Simulation summary

* MnSeO4·5H2O (P-1): r2SCAN+U+rVV10 E_VBM − E_VBM(opposite spin) 2.07 eV, E_CBM(opposite spin) − E_CBM 0.06 eV
* ZrTi2Ga4 (I4/mmm): r2SCAN L* (CIELAB colour) 74, CIELAB a* -1, colour coordinate b* 0.00, C* (CIELAB color) 1
* CrN3H9Br3 (P-1): r2SCAN+U+rVV10 shifted to the HSE06 gap zero-frequency electronic refractive index 1.82, clamped-ion dielectric permittivity ε(∞) 3.30, n(589 nm) 1.86, optical anisotropy Δn in the long-wavelength limit 0.014, birefringence at 589 nm 0.015, reciprocal dispersive power 22
* FrVO5P (P2_12_12_1): r2SCAN+U cell volume per atom 17.9 A^3/atom
* Zn2Zr4N (Fd-3m): r2SCAN N quadrupolar coupling constant CQ (absolute value) 0.093 MHz, highest nuclear quadrupole resonance frequency of nitrogen 0.070 MHz
* ZnIrGe (P4/nmm): r2SCAN volume-normalized absorption cross section of a small nanosphere in water (400–700 nm) 12 μm²/μm³, volume-normalized absorption cross section of a small nanosphere in water (700–1350 nm) 8.1 μm²/μm³
* GaKSe3 (P1): r2SCAN+rVV10 energy spacing of the two uppermost valence bands 0.21 eV
* PdMnY2O6 (P2_1/c): r2SCAN+U bulk modulus divided by modulus of rigidity 2.53, longitudinal sound velocity vL 6.75 km/s, vt 3.44 km/s, average elastic wave velocity vm 3.85 km/s, Debye temperature TD 507 K, κ_min 1.5 W m⁻¹ K⁻¹
* PtLaTe (C2/m): r2SCAN+rVV10 worst-axis ρ0λ 891 ×10⁻¹⁶ Ω m²
* Pt3V12As (Pmmm): r2SCAN DOS at the Fermi level 1.22 per eV per atom
* CoInGa2O6 (C2/c): r2SCAN+U effective mass of holes at 17° to the ab-plane normal 2.5 m0, hole effective mass along b 4.6 m0, effective hole mass along a direction 17° from the a axis 6.5 m0
* UCl4F (I4/m): r2SCAN+rVV10 density of states effective mass for electrons 21 m0, effective density of states in the conduction band at 300 K 2.4e+21 per cm³, gap to the next-higher conduction band in the same spin channel 0.07 eV, m*_DOS,h 37 m0, effective density of states at the valence band edge at 300 K 5.7e+21 per cm³, valence-band separation Ev1 − Ev2 within the VBM spin channel 0.78 eV
* AgGdBaPo3 (Cmcm): r2SCAN+rVV10 Ag–Po nearest-neighbor distance 2.87 Å, Gd–Po nearest-neighbor distance 3.19 Å, Ba–Po nearest-neighbor distance 3.55 Å
* FrF2 (I4/mmm): r2SCAN distance to the convex hull 0.0 meV per atom, crystallographic density Dx 5.86 g cm⁻³, formation energy with SOC -1.996 eV atom⁻¹
* RhFe2Ta (P4/mmm): r2SCAN real part ε1 of the complex permittivity for 633 nm light 17, ε″(633 nm) 31
* LaZn5Ga7 (Imm2): r2SCAN ε2^inter(0.5 eV) 203, ε2^inter(0.75 eV) 114, ε2^inter(1 eV) 83, ε2^inter(1.25 eV) 70, ε2^inter(1.5 eV) 47, ε2^inter(2 eV) 28
* C4H4BrKN2O3 (P2_1/c): r2SCAN+rVV10 distance to the convex hull 87 meV per atom, cohesive energy 4.83 eV atom⁻¹, crystallographic density Dx 2.22 g cm⁻³
* CaTiO5P (C2/c): r2SCAN+U elastic constant C11 182 GPa, elastic constant C12 64.2 GPa, elastic constant C13 49.4 GPa, elastic constant C22 281 GPa, elastic constant C23 86.8 GPa, elastic constant C33 194 GPa
* MgCaNa2Sb2 (Pmc2_1): r2SCAN+rVV10 shifted to the HSE06 gap calculated E_onset − Eg 0.30 eV, direct-transition absorption onset at α = 10 × 10⁴ cm⁻¹ 2.43 eV, optical absorption coefficient for vertical transitions at a wavelength of 589 nm 2.3 per μm, photovoltaic efficiency limit of a 0.5 μm film from direct optical transitions 24.0 %
* BaNiCu (P21/m): r2SCAN+rVV10 free-carrier plasma frequency 2.32 eV, rms electron group velocity at EF 3.06 ×10⁵ m/s, electrical resistivity times electron MFP 31.4 ×10⁻¹⁶ Ω m², minimum unscreened plasma frequency 1.42 eV, largest intraband plasma frequency 2.70 eV, product of bulk resistivity and mean free path (ρ0λ) along the optimal axis 22.9 ×10⁻¹⁶ Ω m²
* TiInSe2 (P-6m2): r2SCAN ε2^inter(0.5 eV) 32, ε2^inter(0.75 eV) 32, ε2^inter(1 eV) 13, ε2^inter(1.25 eV) 8.1, ε2^inter(1.5 eV) 12, ε2^inter(2 eV) 11
* AgYSr (I4mm): r2SCAN cell volume per atom 32.0 A^3/atom
* Ca2TiPt4Si3 (P-4m2): r2SCAN N(EF) with SOC 0.67 per eV per atom, cohesive energy per atom with spin-orbit coupling (SOC) 5.35 eV atom⁻¹
* Bi4Ag3O12 (Im-3): r2SCAN ΔHf -0.71 eV atom⁻¹
* InBaF6 (P2/c): r2SCAN per-atom electron population of the occupied Ba(5p) states 5.9, VBM-referenced center of mass of the occupied Ba 5p partial DOS -8.18 eV, per-atom electron population of the occupied In(5s) states 0.4, VBM-referenced center of mass of the occupied In 5s partial DOS -3.75 eV, per-atom electron population of the occupied In(5p) states 0.5, VBM-referenced center of mass of the occupied In 5p partial DOS -2.20 eV
* Cd2KCs2Br7 (I4/mmm): r2SCAN+rVV10 per-atom electron population of the occupied Br(4p) states 5.7, VBM-referenced center of mass of the occupied Br 4p partial DOS -1.24 eV
* Ga2ScLa3 (Ibam): r2SCAN per-atom electron population of the occupied La(5d) states 2.2, occupied La 5d band center relative to the Fermi level -1.36 eV, per-atom electron population of the occupied La(4f) states 0.1, occupied La 4f band center relative to the Fermi level -0.85 eV, per-atom electron population of the occupied Sc(3d) states 1.7, occupied Sc 3d band center relative to the Fermi level -1.09 eV
* Mn3NiAl4 (Pmmm): r2SCAN free-carrier plasma frequency 2.73 eV, rms electron group velocity at EF 2.88 ×10⁵ m/s, electrical resistivity times electron MFP 20.6 ×10⁻¹⁶ Ω m², minimum unscreened plasma frequency 2.12 eV, largest intraband plasma frequency 3.25 eV, product of bulk resistivity and mean free path (ρ0λ) along the optimal axis 13.5 ×10⁻¹⁶ Ω m²
* Fe4YSb12 (Im-3): r2SCAN average volume of yttrium atoms by Bader partitioning 17.6 Å3, average volume of iron atoms by Bader partitioning 13.3 Å3, average volume of antimony atoms by Bader partitioning 26.2 Å3
* FeRhPt2 (P4/mmm): r2SCAN ε2^inter(3 eV) 16, ε2^inter(5 eV) 5.8
* SrMnB2O6 (R-3): r2SCAN+U dE_g/dP 37.6 meV/GPa, calculated hydrostatic deformation potential of the gap (dE_g/dlnV) -4.39 eV, calculated logarithmic volume derivative of the minimum direct bandgap -4.64 eV, slope of ln(magnetic moment) vs. ln(volume) 0.40, bulk modulus 117 GPa
* RuPO4 (Cmcm): r2SCAN per-atom electron population of the occupied Ru(4d) states 6.2, VBM-referenced center of mass of the occupied Ru 4d partial DOS -2.45 eV, per-atom electron population of the occupied P(3p) states 1.0, VBM-referenced center of mass of the occupied P 3p partial DOS -7.56 eV, per-atom electron population of the occupied O(2p) states 5.0, VBM-referenced center of mass of the occupied O 2p partial DOS -5.46 eV